Calculated properties

monoclinic Ge3S7Se5Zn6 (space group Cm), gap: HSE06, wavelength: 589, thickness: 500
functional: r2SCAN with spin-orbit coupling, by independent particles and with the shift to HSE06's gap
polarization-dependent absorption edge shift including spin-orbit effects: 0.00 eV
linear absorption coefficient at a wavelength of 589 nm including spin-orbit effects: 0.00 per μm
maximum theoretical photovoltaic efficiency of a 500 nm thick absorber layer including spin-orbit coupling: 3.5 %
high-frequency dielectric constant in the independent-particle approximation with spin-orbit coupling: 5.91
constringence including spin-orbit effects: 12.5

ThNTe (space group P4/nmm), wavelength: 633, thickness: 10
functional: PBEsol, for the best-conducting or the mean polarisation
lowest plasmon resonance energy (max-conductivity or avg. polarization): 2.17 eV

rhombohedral AsBaTeTh (space group R3m)
functional: r2SCAN+rVV10
mean atomic volume: 33.6 Å³ per atom

monoclinic Bi2ClLuS4 (space group C2/m)
functional: r2SCAN+rVV10
density ρ: 6.65 g/cm³
E_hull (compound itself excluded from the hull): 24 meV/atom
cohesive energy (E_coh): 4.10 eV/atom

rhombohedral HfZrN2 (hafnium zirconium nitride) (space group R-3m)
functional: r²SCAN
total magnetic moment per atom: 0.00 μ_B/atom

triclinic O8P2SrTh (space group P-1)
functional: r²SCAN
incompressibility: 121 GPa

cubic Nb-Mn-Co compound NbMnCo2 (space group Fm-3m)
functional: GGA-PBEsol
minimum eigenvalue of the electron-phonon resistivity tensor ρe-ph at 300 K: 15.73 micro-ohm cm
mean spin polarisation of the phonon-limited current: -28 %
magnitude of the mean phonon-limited current spin polarization: 28 %
maximum current spin polarization in any direction (electron–phonon scattering only): 28 %

K2S2 (space group Immm)
functional: HSE
theoretical energy gap: 2.67 eV

Co2Se2ICl (space group Pmm2)
functional: r2SCAN+rVV10
density ρ: 5.66 g/cm³
E_hull (compound itself excluded from the hull): 103 meV/atom
cohesive energy (E_coh): 3.43 eV/atom
total DOS at the Fermi energy: 0.19 per eV per atom

monoclinic CaMnCdP2 (calcium manganese cadmium phosphide) (space group P21/m)
functional: r2SCAN+rVV10
total magnetic moment per atom: 0.00 μ_B/atom

tetragonal CaLaBe4Si4 (calcium lanthanum beryllium silicide) (space group P4/mmm)
functional: r²SCAN
density ρ: 3.48 g/cm³
E_hull (compound itself excluded from the hull): 66 meV/atom
cohesive energy (E_coh): 4.29 eV/atom
total DOS at the Fermi energy: 0.28 per eV per atom

Na2TiO3 (space group P21/c)
functional: r²SCAN
E_f: -2.65 eV/atom
experimental value: Na2TiO3 (phase not stated): formation enthalpy -1591.2 kJ/mol (298 K)

cubic mercury polonide (space group Fm-3m)
functional: PBEsol with the coupling to phonons, with spin-orbit coupling
electronic heat capacity coefficient γel (SOC included): 5.81 mJ/(mol K²)

HfNi4Sn (space group F-43m)
functional: r²SCAN
mean atomic volume: 13.3 Å³ per atom

CaGeN2 (space group I-42d)
functional: r²SCAN
remark: without LO-TO splitting
ω_max(Γ): 785 1/cm

tetragonal Li-Pd-Bi compound Li4Pd3Bi3 (space group I-4m2)
functional: r²SCAN
density ρ: 8.25 g/cm³
E_hull (compound itself excluded from the hull): 23 meV/atom
cohesive energy (E_coh): 3.02 eV/atom
total DOS at the Fermi energy: 0.40 per eV per atom